Relaxed structures from a DFT study of interstitial H near the interface of Al2O3 on Si(001)

They can include metastable forms and reference structures, such as a clean host or a free molecule. Learned potentials proposed many of the starting structures, and made any amorphous part.

A periodic cell (Al54H5O93Si104, net moment 1 μB), relaxed in r2SCAN:
256
Lattice="10.8885 0 0 0 10.8885 0 0.0498 0.3116 31.9149" pbc="T T T"
O 1.465 4.247 0.022
O 4.046 7.091 0.1
Si 8.377 2.577 0.545
Si 0.248 5.294 0.517
Si 5.117 5.918 0.526
Si 6.014 10.428 0.486
Si 7.747 8.761 0.627
Si 10.705 0.434 0.675
Si 2.575 3.189 0.681
Si 3.053 8.253 0.706
Si 6.876 1.333 1.836
Si 1.394 6.959 1.799
Si 6.818 6.971 1.829
Si 1.445 1.548 1.943
Si 9.578 4.162 1.866
Si 9.504 9.691 1.875
Si 4.116 4.338 1.974
Si 4.323 9.677 1.991
Si 5.527 2.837 3.145
Si 2.855 0.156 3.223
Si 8.22 5.589 3.153
Si 0.047 8.311 3.166
Si 8.218 0.132 3.34
Si 0.024 2.854 3.311
Si 2.72 5.658 3.302
Si 5.556 8.266 3.363
Si 6.872 4.214 4.535
Si 1.432 9.673 4.541
Si 4.17 1.535 4.592
Si 1.398 4.245 4.635
Si 9.573 6.954 4.555
Si 9.582 1.497 4.669
Si 4.121 6.956 4.663
Si 6.895 9.638 4.7
Si 5.508 5.559 5.939
Si 0.087 0.125 5.953
Si 5.506 0.156 5.983
Si 2.788 2.874 5.96
Si 8.213 2.887 5.967
Si 0.037 5.61 5.966
Si 2.765 8.336 5.97
Si 8.262 8.28 6.008
Si 1.429 1.496 7.322
Si 6.874 1.516 7.342
Si 4.155 4.224 7.317
Si 9.578 4.238 7.332
Si 6.864 6.915 7.33
Si 1.418 6.963 7.331
Si 4.129 9.68 7.337
Si 9.627 9.666 7.332
Si 2.771 0.139 8.699
Si 8.256 0.141 8.684
Si 0.053 2.857 8.681
Si 5.509 2.883 8.687
Si 2.799 5.589 8.672
Si 8.226 5.579 8.706
Si 0.077 8.324 8.7
Si 5.502 8.3 8.679
Si 4.146 1.51 10.013
Si 1.423 4.231 10.023
Si 9.585 6.979 10.032
Si 6.883 9.664 10.03
Si 9.592 1.501 10.085
Si 6.876 4.218 10.073
Si 4.156 6.933 10.063
Si 1.416 9.671 10.087
Si 5.534 0.177 11.35
Si 2.787 2.854 11.365
Si 0.061 5.617 11.356
Si 5.559 5.604 11.441
Si 2.782 8.287 11.416
Si 8.227 8.306 11.422
Si 0.05 0.131 11.472
Si 8.203 2.842 11.453
Si 4.195 4.167 12.703
Si 9.578 4.286 12.705
Si 4.213 9.673 12.665
Si 1.478 1.493 12.776
Si 6.846 1.455 12.836
Si 1.405 6.924 12.777
Si 9.545 9.648 12.839
Si 6.931 6.953 12.855
Si 0.085 2.956 13.996
Si 2.859 5.53 14.006
Si 5.555 8.417 14.098
Si 2.887 10.969 14.058
Si 5.475 2.846 14.183
Si 8.29 5.555 14.239
Si 10.896 8.258 14.164
Si 8.156 10.969 14.254
H 8.452 2.801 14.561
Si 4.144 7.012 15.262
Si 9.363 1.801 15.367
Si 1.482 4.218 15.373
Si 1.413 9.705 15.36
Si 4.097 1.466 15.565
Si 6.822 4.208 15.565
Si 9.594 6.948 15.689
Si 6.767 9.677 15.733
Si 0.42 0.674 16.333
Si 2.153 2.298 16.566
Si 2.651 8.174 16.62
Si 5.661 5.922 16.651
Si 0.515 5.822 16.755
Si 7.962 8.094 17.044
Si 5.58 0.431 17.114
Si 7.932 2.746 17.105
O 1.567 7.037 17.158
O 6.844 6.896 17.311
O 6.946 1.388 17.546
H 10.869 0.424 17.739
H 4.848 5.395 17.767
O 3.579 8.747 17.8
O 2.175 2.35 18.231
O 0.428 5.049 18.198
O 8.506 8.748 18.413
O 8.285 3.336 18.539
O 5.171 0.368 18.751
Al 1.041 3.635 19.246
O 1.433 10.047 19.239
Al 1.594 0.862 19.283
Al 7.005 0.884 19.434
Al 3.736 8.261 19.45
O 8.765 0.608 19.622
O 2.488 4.668 19.599
O 5.434 7.622 19.586
O 0.323 2.059 19.68
O 5.415 4.696 19.829
Al 1.153 6.055 19.752
O 7.916 5.614 19.875
Al 8.633 9.634 19.947
Al 6.254 6.159 20.02
O 2.24 7.485 19.988
O 10.684 7.214 20.093
Al 7.615 3.78 20.189
O 6.566 2.292 20.343
Al 0.843 8.793 20.341
O 6.892 10.158 20.335
Al 4.42 11.082 20.436
O 2.869 1.034 20.517
Al 9.819 1.603 20.637
Al 3.898 4.423 20.574
O 0.254 4.688 20.569
Al 9.121 6.628 20.713
O 4.27 9.384 20.714
O 10.159 9.629 20.815
Al 6.019 8.694 20.989
O 8.078 8.106 21.098
O 9.066 3.132 21.193
O 4.119 3.029 21.63
O 6.096 6.633 21.775
O 5.214 0.723 21.94
O 10.615 0.933 22.047
O 3.404 5.497 21.999
Al 2.788 1.911 22.058
Al 5.835 2.494 22.082
O 6.92 4.058 22.065
O 1.381 9.221 22.102
Al 10.437 4.422 22.15
O 9.083 5.688 22.245
O 1.504 3.126 22.367
Al 10.642 10.036 22.519
Al 4.648 6.467 22.75
O 6.213 9.134 22.753
O 7.358 1.666 22.923
Al 8.21 8.444 22.897
Al 6.664 10.926 22.918
Al 8.321 3.113 22.993
Al 2.172 4.646 22.974
O 0.718 5.605 23.054
Al 7.223 5.577 23.105
O 9.999 8.305 23.184
O 2.168 0.905 23.344
O 3.978 7.96 23.268
O 8.351 10.217 23.255
Al 2.427 8.773 23.404
Al 0.414 1.799 23.529
O 10.066 3.166 23.471
Al 10.904 6.989 23.948
O 5.288 2.73 23.97
O 5.485 5.57 23.982
O 7.654 7.148 23.964
O 10.746 10.825 24.247
O 7.943 4.347 24.32
Al 4.981 9.176 24.283
O 2.991 4.12 24.421
O 5.739 10.825 24.515
O 1.465 7.844 24.571
Al 4.75 4.206 24.708
O 3.205 9.765 24.716
Al 9.132 10.488 24.842
Al 2.156 0.447 25.096
Al 5.08 1.423 25.097
O 1.041 2.055 25.312
O 10.251 6.157 25.358
Al 8.871 5.061 25.598
O 3.453 1.578 25.712
Al 7.399 7.679 25.653
O 5.71 8.286 25.652
O 8.552 9.05 25.704
Al 2.314 3.166 25.858
O 8.565 0.617 26.189
Al 2.001 8.438 26.196
O 7.721 6.097 26.45
O 1.439 10.22 26.433
O 4.49 4.346 26.485
O 1.85 4.92 26.535
O 5.883 2.025 26.565
O 9.874 4.224 26.815
O 3.47 7.439 26.76
Al 0.284 5.743 26.912
Al 3.386 5.705 27.064
Al 7.361 1.376 27.18
O 0.801 7.52 27.179
Al 5.184 8.11 27.421
Al 8.231 9.753 27.369
O 2.731 2.901 27.741
Al 4.727 2.867 27.677
O 7.254 8.289 27.685
Al 0.412 10.862 27.739
Al 9.678 2.979 27.998
O 9.941 9.723 27.961
O 7.967 2.651 28.182
Al 7.618 6.589 28.176
O 7.054 10.89 28.214
O 10.619 1.518 28.337
O 5.657 6.544 28.265
O 4.682 9.428 28.38
O 9.441 6.886 28.53
Al 10.648 8.131 28.483
O 0.523 5.226 28.68
O 4.432 1.355 28.771
O 3.317 5.282 28.848
Al 2.703 1.541 28.947
Al 1.91 4.194 28.894
O 1.803 10.938 28.926
O 5.603 3.777 28.955
Al 5.455 10.756 29.117
O 7.964 5.225 29.298
Al 5.004 5.401 29.416
Al 7.284 3.638 29.533
Al 9.818 5.409 29.617
O 9.914 3.515 29.686
O 1.649 2.686 29.903
O 0.577 8.574 29.884
Al 10.852 2.069 30.181
Al 1.413 9.937 30.37
O 5.712 10.921 30.834
O 0.4 0.421 31.026
O 5.537 5.55 31.031
O 7.541 3.157 31.154
O 10.302 6.017 31.164
H 8.216 8.697 31.157
H 3.446 2.883 31.517
O 2.638 9.617 31.492
O 9.794 1.98 31.879

A periodic cell (Al54H5O93Si104, net moment 1 μB), relaxed in r2SCAN:
256
Lattice="10.8885 0 0 0 10.8885 0 0.0498 0.3116 31.9149" pbc="T T T"
O 1.459 4.243 0.028
O 4.043 7.09 0.103
Si 8.374 2.577 0.547
Si 0.245 5.293 0.523
Si 5.114 5.918 0.529
Si 6.011 10.426 0.489
Si 7.742 8.757 0.629
Si 10.703 0.436 0.676
Si 2.57 3.186 0.686
Si 3.05 8.252 0.709
Si 6.875 1.331 1.838
Si 1.392 6.957 1.802
Si 6.814 6.968 1.835
Si 9.575 4.16 1.871
Si 9.501 9.689 1.871
Si 1.441 1.546 1.95
Si 4.113 4.335 1.975
Si 4.321 9.674 1.996
Si 5.524 2.834 3.144
Si 2.852 0.152 3.228
Si 8.215 5.584 3.158
Si 0.042 8.31 3.164
Si 8.219 0.127 3.34
Si 0.018 2.85 3.318
Si 2.718 5.654 3.305
Si 5.553 8.263 3.369
Si 6.867 4.207 4.538
Si 1.426 9.668 4.542
Si 4.17 1.532 4.594
Si 1.396 4.242 4.638
Si 9.569 6.953 4.554
Si 9.579 1.489 4.676
Si 4.118 6.95 4.668
Si 6.897 9.634 4.702
Si 5.504 5.551 5.944
Si 0.086 0.117 5.962
Si 5.509 0.153 5.982
Si 2.785 2.869 5.962
Si 8.205 2.876 5.972
Si 0.033 5.611 5.963
Si 2.757 8.331 5.97
Si 8.259 8.274 6.012
Si 1.427 1.495 7.327
Si 4.148 4.217 7.324
Si 9.57 4.239 7.321
Si 6.856 6.911 7.332
Si 1.411 6.959 7.336
Si 4.126 9.679 7.324
Si 9.622 9.659 7.34
Si 6.869 1.506 7.358
Si 2.785 0.139 8.697
Si 8.257 0.128 8.7
Si 0.042 2.862 8.669
Si 5.495 2.872 8.7
Si 2.791 5.584 8.678
Si 8.215 5.565 8.704
Si 0.072 8.315 8.711
Si 5.488 8.3 8.671
Si 4.15 1.494 10.045
Si 1.421 4.214 10.021
Si 9.592 6.938 10.035
Si 6.88 9.633 10.032
Si 9.609 1.497 10.08
Si 6.87 4.204 10.078
Si 4.155 6.926 10.062
Si 1.447 9.656 10.076
Si 0.117 0.15 11.435
Si 5.554 0.159 11.378
Si 2.767 2.843 11.383
Si 0.063 5.587 11.368
Si 5.547 5.595 11.442
Si 8.21 8.241 11.404
Si 2.786 8.276 11.422
Si 8.195 2.824 11.456
H 8.438 10.815 11.846
Si 4.146 4.195 12.7
Si 9.543 4.282 12.712
Si 4.192 9.684 12.677
Si 9.375 9.846 12.695
Si 1.429 1.524 12.816
Si 1.357 6.952 12.775
Si 6.823 1.486 12.874
Si 6.905 6.946 12.864
Si 2.799 5.54 14.02
Si 10.84 2.93 14.064
Si 10.832 8.305 14.132
Si 5.538 8.423 14.109
Si 2.864 10.99 14.068
Si 5.426 2.878 14.178
Si 8.273 5.559 14.237
Si 8.11 0.176 14.367
Si 4.153 6.975 15.262
Si 1.407 9.677 15.339
Si 1.434 4.187 15.37
Si 6.819 4.194 15.546
Si 4.093 1.477 15.572
Si 9.499 1.668 15.561
Si 9.587 6.96 15.672
Si 6.745 9.676 15.763
Si 0.461 0.601 16.431
Si 2.155 2.284 16.586
Si 2.661 8.142 16.608
Si 5.679 5.897 16.658
Si 0.513 5.812 16.756
Si 5.573 0.438 17.122
Si 7.94 2.735 17.07
Si 7.961 8.089 17.053
O 1.578 7.012 17.161
O 6.844 6.888 17.32
O 6.946 1.392 17.537
H 4.87 5.353 17.766
O 3.571 8.743 17.788
H 0.156 0.294 17.858
O 2.191 2.364 18.249
O 0.42 5.05 18.206
O 8.516 8.742 18.417
O 8.271 3.363 18.495
O 5.168 0.387 18.757
Al 1.604 0.861 19.296
Al 1.053 3.637 19.252
O 1.506 10.035 19.291
Al 7.008 0.893 19.431
Al 3.724 8.287 19.449
O 8.77 0.618 19.616
O 2.497 4.68 19.593
O 5.427 7.637 19.585
O 0.329 2.061 19.681
O 5.422 4.71 19.83
Al 1.16 6.058 19.754
O 7.919 5.63 19.869
Al 8.64 9.641 19.947
Al 6.255 6.177 20.019
O 2.248 7.483 20
O 10.692 7.218 20.101
Al 7.616 3.794 20.164
O 6.572 2.305 20.333
O 6.897 10.166 20.326
Al 4.42 0.211 20.441
Al 0.858 8.79 20.363
O 2.878 1.06 20.526
Al 9.822 1.613 20.636
Al 3.904 4.438 20.574
O 0.273 4.689 20.577
Al 9.122 6.642 20.712
O 4.273 9.402 20.717
O 10.173 9.641 20.81
Al 6.016 8.71 20.986
O 8.085 8.12 21.099
O 9.065 3.145 21.174
O 4.13 3.047 21.634
O 6.099 6.648 21.773
O 5.222 0.739 21.94
O 10.614 0.944 22.048
O 3.406 5.51 22
Al 2.804 1.926 22.07
Al 5.845 2.51 22.078
O 6.925 4.072 22.061
O 1.381 9.222 22.118
Al 10.44 4.442 22.151
O 9.085 5.7 22.241
O 1.516 3.134 22.378
Al 10.645 10.047 22.522
Al 4.652 6.479 22.749
O 6.218 9.148 22.751
O 7.365 1.68 22.917
Al 8.21 8.457 22.899
Al 6.669 10.94 22.921
Al 8.325 3.129 22.982
Al 2.175 4.66 22.978
O 0.721 5.618 23.058
Al 7.226 5.587 23.103
O 9.999 8.316 23.187
O 2.175 0.91 23.344
O 3.984 7.972 23.272
O 8.355 10.23 23.258
Al 2.431 8.78 23.416
Al 0.422 1.815 23.524
O 10.069 3.18 23.458
O 5.293 2.74 23.973
O 5.489 5.58 23.98
Al 10.906 7.002 23.954
O 7.655 7.159 23.964
O 10.753 10.833 24.25
O 7.949 4.358 24.316
Al 4.986 9.187 24.286
O 2.996 4.135 24.425
O 5.742 10.837 24.515
O 1.468 7.851 24.58
Al 4.756 4.217 24.71
O 3.209 9.774 24.725
Al 9.139 10.496 24.845
Al 2.154 0.457 25.097
Al 5.081 1.433 25.098
O 1.042 2.069 25.307
O 10.253 6.167 25.362
Al 8.873 5.069 25.598
O 3.453 1.588 25.711
Al 7.403 7.687 25.655
O 5.713 8.296 25.653
O 8.556 9.058 25.706
Al 2.317 3.176 25.858
O 8.568 0.624 26.192
Al 2.004 8.447 26.204
O 1.44 10.229 26.437
O 4.495 4.355 26.487
O 1.852 4.927 26.541
O 7.722 6.104 26.45
O 5.884 2.031 26.568
O 9.875 4.231 26.816
O 3.473 7.446 26.764
Al 0.285 5.752 26.916
Al 3.39 5.712 27.066
Al 7.362 1.382 27.182
O 0.803 7.528 27.186
Al 5.188 8.117 27.422
Al 8.232 9.761 27.371
O 2.734 2.907 27.741
Al 4.729 2.874 27.679
O 7.256 8.296 27.686
Al 0.413 10.868 27.745
Al 9.68 2.985 27.999
O 9.942 9.729 27.965
O 7.968 2.657 28.184
Al 7.619 6.595 28.177
O 7.055 10.896 28.217
O 10.621 1.525 28.339
O 5.659 6.551 28.268
O 4.683 9.435 28.381
O 9.443 6.891 28.533
Al 10.648 8.137 28.488
O 0.523 5.232 28.683
O 4.434 1.362 28.774
Al 2.705 1.548 28.948
Al 1.911 4.2 28.892
O 3.319 5.288 28.85
O 1.805 10.943 28.93
O 5.605 3.784 28.957
Al 5.456 10.762 29.119
O 7.965 5.23 29.299
Al 5.006 5.407 29.418
Al 7.285 3.644 29.536
Al 9.819 5.414 29.621
O 9.914 3.52 29.688
O 1.65 2.693 29.901
O 0.575 8.581 29.89
Al 10.854 2.076 30.183
Al 1.415 9.943 30.374
O 5.71 10.922 30.838
O 0.403 0.428 31.028
O 5.538 5.552 31.033
O 7.54 3.16 31.156
O 10.3 6.019 31.169
H 8.207 8.69 31.158
H 3.439 2.876 31.522
O 2.638 9.617 31.497
O 9.793 1.983 31.88

A periodic cell (Al54H5O93Si104, net moment 1 μB), relaxed in r2SCAN:
256
Lattice="10.8885 0 0 0 10.8885 0 0.0498 0.3116 31.9149" pbc="T T T"
O 1.435 4.232 0.041
O 4.019 7.085 0.107
Si 8.357 2.574 0.545
Si 0.224 5.288 0.525
Si 5.093 5.914 0.529
Si 5.992 10.422 0.49
Si 7.723 8.754 0.638
Si 10.685 0.435 0.676
Si 2.549 3.179 0.697
Si 3.029 8.248 0.714
Si 6.853 1.331 1.837
Si 1.368 6.955 1.806
Si 6.79 6.967 1.84
Si 9.549 4.16 1.873
Si 9.481 9.69 1.879
Si 1.416 1.542 1.96
Si 4.092 4.334 1.981
Si 4.299 9.672 1.998
Si 2.829 0.147 3.234
Si 5.502 2.832 3.151
Si 8.19 5.584 3.163
Si 0.02 8.307 3.172
Si 8.193 0.13 3.345
Si 10.879 2.851 3.321
Si 2.694 5.653 3.31
Si 5.528 8.263 3.374
Si 6.842 4.209 4.546
Si 4.143 1.53 4.599
Si 1.367 4.242 4.642
Si 9.544 6.951 4.564
Si 1.405 9.666 4.552
Si 9.55 1.495 4.682
Si 4.091 6.953 4.674
Si 6.868 9.637 4.707
Si 0.059 0.121 5.962
Si 5.477 0.152 5.993
Si 2.754 2.867 5.964
Si 8.179 2.884 5.984
Si 5.476 5.553 5.95
Si 10.895 5.607 5.976
Si 2.734 8.329 5.985
Si 8.233 8.278 6.015
Si 1.399 1.492 7.335
Si 4.114 4.217 7.323
Si 9.546 4.237 7.345
Si 6.833 6.914 7.335
Si 1.384 6.959 7.348
Si 4.098 9.678 7.347
Si 9.597 9.665 7.341
Si 6.837 1.514 7.361
Si 2.74 0.135 8.715
Si 8.231 0.14 8.695
Si 0.022 2.853 8.694
Si 5.455 2.875 8.701
Si 2.761 5.577 8.685
Si 8.193 5.582 8.716
Si 0.042 8.324 8.716
Si 5.471 8.297 8.686
Si 4.105 1.498 10.048
Si 1.386 4.218 10.046
Si 9.553 6.978 10.05
Si 6.86 9.657 10.034
Si 9.563 1.504 10.104
Si 6.827 4.219 10.065
Si 4.124 6.924 10.063
Si 1.387 9.669 10.105
Si 5.519 0.164 11.36
Si 2.747 2.847 11.406
Si 8.147 2.848 11.438
Si 0.021 5.61 11.371
Si 5.524 5.605 11.447
Si 2.746 8.267 11.415
Si 8.196 8.311 11.44
Si 10.903 0.119 11.499
Si 4.204 9.633 12.643
Si 4.155 4.176 12.711
Si 9.466 4.327 12.693
Si 6.813 1.47 12.843
Si 1.372 1.56 12.838
Si 1.362 6.92 12.786
Si 6.885 6.965 12.861
Si 9.498 9.667 12.864
Si 10.76 3.001 14.036
Si 2.798 5.508 14.016
Si 2.902 10.928 14.049
Si 5.52 8.408 14.109
Si 5.432 2.842 14.176
Si 8.235 5.579 14.238
Si 10.861 8.262 14.17
Si 8.134 0.14 14.284
H 1.879 1.703 14.428
Si 4.135 6.961 15.262
Si 1.408 4.18 15.361
Si 1.424 9.672 15.353
Si 9.484 1.663 15.511
Si 6.807 4.182 15.546
Si 4.097 1.44 15.573
Si 9.58 6.934 15.694
Si 6.757 9.667 15.726
Si 0.438 0.593 16.409
Si 2.137 2.26 16.542
Si 2.666 8.14 16.61
Si 5.667 5.892 16.652
Si 0.509 5.807 16.755
Si 7.948 2.721 17.048
Si 7.957 8.084 17.037
Si 5.594 0.417 17.101
O 1.556 7.029 17.154
O 6.835 6.887 17.302
O 6.966 1.372 17.517
H 0.095 0.275 17.824
H 4.864 5.357 17.768
O 3.59 8.726 17.787
O 2.185 2.353 18.214
O 0.43 5.042 18.203
O 8.503 8.742 18.403
O 8.284 3.346 18.475
O 5.191 0.365 18.738
Al 1.067 3.622 19.231
Al 1.616 0.854 19.27
O 1.497 10.029 19.267
Al 7.02 0.88 19.415
Al 3.737 8.267 19.445
O 8.781 0.605 19.602
O 2.509 4.667 19.58
O 5.439 7.62 19.585
O 0.341 2.048 19.67
Al 1.167 6.044 19.746
O 5.432 4.694 19.82
O 7.928 5.615 19.856
Al 8.645 9.631 19.936
Al 6.265 6.159 20.017
O 2.255 7.472 19.991
Al 7.627 3.777 20.145
O 10.698 7.204 20.09
O 6.58 2.291 20.317
Al 0.863 8.78 20.346
O 6.907 10.161 20.328
Al 4.434 11.087 20.422
O 2.891 1.047 20.502
Al 9.833 1.599 20.622
Al 3.913 4.423 20.563
O 0.288 4.672 20.57
Al 9.129 6.63 20.701
O 4.282 9.39 20.705
O 10.176 9.626 20.8
Al 6.027 8.7 20.977
O 8.087 8.106 21.088
O 9.072 3.131 21.159
O 4.137 3.032 21.623
O 6.109 6.625 21.771
O 5.225 0.727 21.927
O 10.618 0.929 22.038
O 3.413 5.494 21.991
Al 2.814 1.904 22.053
Al 5.852 2.496 22.065
O 6.932 4.056 22.05
Al 10.444 4.43 22.138
O 1.387 9.209 22.104
O 9.091 5.687 22.23
O 1.527 3.112 22.372
Al 10.651 10.032 22.511
Al 4.657 6.464 22.742
O 6.222 9.132 22.743
O 7.37 1.665 22.905
Al 8.215 8.442 22.889
Al 6.673 10.926 22.907
Al 8.331 3.115 22.968
Al 2.181 4.642 22.966
O 0.727 5.602 23.05
Al 7.23 5.573 23.093
O 10.004 8.301 23.175
O 2.182 0.89 23.329
O 3.987 7.958 23.26
O 8.359 10.215 23.25
O 10.074 3.167 23.443
Al 2.434 8.765 23.404
Al 0.432 1.806 23.506
Al 10.91 6.986 23.942
O 5.297 2.728 23.964
O 5.493 5.567 23.976
O 7.662 7.144 23.955
O 10.76 10.815 24.241
O 7.955 4.344 24.305
Al 4.988 9.173 24.275
O 2.998 4.128 24.42
O 5.742 10.824 24.502
O 1.471 7.837 24.57
Al 4.759 4.204 24.702
O 3.209 9.755 24.719
Al 9.144 10.481 24.836
Al 2.153 0.441 25.084
Al 5.082 1.42 25.087
O 1.045 2.055 25.292
O 10.257 6.154 25.353
Al 8.875 5.058 25.588
Al 7.405 7.675 25.644
O 5.716 8.284 25.644
O 3.453 1.573 25.697
O 8.56 9.043 25.698
Al 2.321 3.159 25.846
O 8.566 0.607 26.185
Al 2.008 8.438 26.193
O 7.724 6.093 26.442
O 1.443 10.22 26.433
O 4.498 4.342 26.48
O 1.853 4.91 26.546
O 5.882 2.016 26.561
O 9.876 4.221 26.808
O 3.476 7.434 26.754
Al 0.285 5.743 26.909
Al 3.395 5.701 27.057
Al 7.362 1.369 27.174
O 0.806 7.519 27.178
Al 5.19 8.107 27.414
Al 8.233 9.75 27.361
O 2.737 2.89 27.729
Al 4.73 2.862 27.673
O 7.255 8.286 27.678
Al 0.413 10.86 27.738
Al 9.677 2.976 27.991
O 9.943 9.721 27.957
O 7.966 2.647 28.174
Al 7.618 6.585 28.168
O 7.056 10.886 28.213
O 10.62 1.518 28.331
O 5.659 6.54 28.262
O 4.684 9.424 28.373
O 9.441 6.884 28.525
Al 10.648 8.129 28.479
O 0.518 5.224 28.678
O 4.434 1.351 28.77
O 3.32 5.277 28.84
Al 2.704 1.539 28.944
Al 1.91 4.191 28.864
O 1.8 10.937 28.931
O 5.604 3.774 28.952
Al 5.456 10.751 29.114
O 7.962 5.222 29.293
Al 5.003 5.397 29.413
Al 7.286 3.634 29.526
Al 9.815 5.407 29.614
O 9.906 3.512 29.681
O 1.648 2.691 29.889
O 0.568 8.575 29.886
Al 10.852 2.073 30.177
Al 1.401 9.939 30.373
O 5.699 10.91 30.836
O 0.39 0.427 31.028
O 5.52 5.551 31.034
O 7.529 3.154 31.15
O 10.287 6.012 31.166
H 8.191 8.686 31.169
H 3.415 2.864 31.535
O 2.618 9.616 31.503
O 9.778 1.982 31.882
